Calculated properties

1. EtCpH(ads) on Mo(110), EtCpH: 1-ethylcyclopentadiene: detailed balance with unit sticking on optB88-vdW//rev-vdW-DF2 (remark: the same calculation in rev-vdW-DF2 missed its lab check on binding energies) log10 of the desorption rate constant in s⁻¹ (200 °C) -7.6, log10 of the desorption rate constant in s⁻¹ (300 °C) -3.0, log10 of the desorption rate constant in s⁻¹ (400 °C) 0.3
2. CpH adsorbed on Si-terminated tetragonal MoSi2(112): detailed balance with unit sticking on r2SCAN+rVV10//rev-vdW-DF2 (remark: the same calculation in rev-vdW-DF2 missed its lab check on binding energies) log10 of the desorption rate constant in s⁻¹ (200 °C) -1.8, log10 of the desorption rate constant in s⁻¹ (300 °C) 1.7, log10 of the desorption rate constant in s⁻¹ (400 °C) 4.1
3. RhAl(110) slab with Al/Rh termination carrying adsorbed Al(N(CH3)2)3: detailed balance with unit sticking on optB88-vdW//rev-vdW-DF2 (remark: the same calculation in rev-vdW-DF2 missed its lab check on binding energies) log10 of the desorption rate constant in s⁻¹ (200 °C) -10.8, log10 of the desorption rate constant in s⁻¹ (300 °C) -5.6, log10 of the desorption rate constant in s⁻¹ (400 °C) -2.0
4. SiH2Cl2–TiSi2(131) adsorption system (Strukturbericht C54 substrate, Si/Ti termination, Miller indices in the a < b < c setting): detailed balance with unit sticking on r2SCAN+rVV10//rev-vdW-DF2 (remark: the same calculation in rev-vdW-DF2 missed its lab check on binding energies; some starts fell apart, so it may be short-lived) log10 of the desorption rate constant in s⁻¹ (200 °C) -1.0, log10 of the desorption rate constant in s⁻¹ (300 °C) 2.0, log10 of the desorption rate constant in s⁻¹ (400 °C) 4.1
5. CH3CHO surface species on a RuAl(100) slab with aluminum termination: detailed balance with unit sticking on RPBE//rev-vdW-DF2 (remark: the same calculation in rev-vdW-DF2 missed its lab check on binding energies) log10 of the desorption rate constant in s⁻¹ (200 °C) 7.1, log10 of the desorption rate constant in s⁻¹ (300 °C) 8.9, log10 of the desorption rate constant in s⁻¹ (400 °C) 10.2
6. Al(CH3)3 adsorbate on Ru(0001): detailed balance with unit sticking on r2SCAN+rVV10//rev-vdW-DF2 (remark: the same calculation in rev-vdW-DF2 missed its lab check on binding energies; some starts fell apart, so it may be short-lived) log10 of the desorption rate constant in s⁻¹ (200 °C) -6.3, log10 of the desorption rate constant in s⁻¹ (300 °C) -2.0, log10 of the desorption rate constant in s⁻¹ (400 °C) 1.0
7. HCN surface species on a CoSi2(111) slab with silicon termination: detailed balance with unit sticking on rev-vdW-DF2 (remark: this method missed its lab check on binding energies) log10 of the desorption rate constant in s⁻¹ (200 °C) 3.2, log10 of the desorption rate constant in s⁻¹ (300 °C) 5.6, log10 of the desorption rate constant in s⁻¹ (400 °C) 7.3
8. CH3CH2CH2CH3 adsorbed on Rh(211): detailed balance with unit sticking on r2SCAN+rVV10//rev-vdW-DF2 (remark: the same calculation in rev-vdW-DF2 missed its lab check on binding energies; the slab's lower magnetic state isn't used) log10 of the desorption rate constant in s⁻¹ (200 °C) 6.7, log10 of the desorption rate constant in s⁻¹ (300 °C) 8.2, log10 of the desorption rate constant in s⁻¹ (400 °C) 9.2
9. AlH(CH3)2* on Al/Ni-terminated NiAl(110): detailed balance with unit sticking on RPBE//rev-vdW-DF2 (remark: the same calculation in rev-vdW-DF2 missed its lab check on binding energies) log10 of the desorption rate constant in s⁻¹ (200 °C) 6.4, log10 of the desorption rate constant in s⁻¹ (300 °C) 8.2, log10 of the desorption rate constant in s⁻¹ (400 °C) 9.4
10. AlH2(N(CH3)2) adsorbate on the Al-terminated (110) surface of Al3Ti: detailed balance with unit sticking on rev-vdW-DF2 (remark: this method missed its lab check on binding energies; some starts fell apart, so it may be short-lived) log10 of the desorption rate constant in s⁻¹ (200 °C) -5.4, log10 of the desorption rate constant in s⁻¹ (300 °C) -1.4, log10 of the desorption rate constant in s⁻¹ (400 °C) 1.5
11. Ir(acac)3 adsorbed on Ir(111), acac: acetylacetonate: detailed balance with unit sticking on rev-vdW-DF2 (remark: this method missed its lab check on binding energies) log10 of the desorption rate constant in s⁻¹ (200 °C) -1.2, log10 of the desorption rate constant in s⁻¹ (300 °C) 3.0, log10 of the desorption rate constant in s⁻¹ (400 °C) 5.9
12. BHBr2 adsorbate on W(110): detailed balance with unit sticking on RPBE//rev-vdW-DF2 (remark: the same calculation in rev-vdW-DF2 missed its lab check on binding energies; some starts fell apart, so it may be short-lived) log10 of the desorption rate constant in s⁻¹ (200 °C) -1.4, log10 of the desorption rate constant in s⁻¹ (300 °C) 1.8, log10 of the desorption rate constant in s⁻¹ (400 °C) 4.0